r²SCAN gives EuGa14SiAs16 (I-42m) a ρ of 5.19 g cm⁻³, an energy above the convex hull of competing phases of 79 meV atom⁻¹ and a cohesive energy of the solid of 3.31 eV/atom.
r²SCAN+rVV10 gives tetragonal NaBiS2 (I41/amd, tetragonal) a ρ of 5.35 g cm⁻³, an energy above the convex hull of competing phases of 22 meV atom⁻¹ and a cohesive energy of the solid of 3.33 eV/atom.